DFT results

Task: estimate the r2SCAN result for monoclinic Ti10C9 (space group C2/c, No. 15).
Answer: formation enthalpy -0.98 eV atom⁻¹

Task: estimate the r2SCAN result for hexagonal Pu2Ni17 (space group P6_3/mmc, No. 194).
Answer: formation enthalpy -0.11 eV atom⁻¹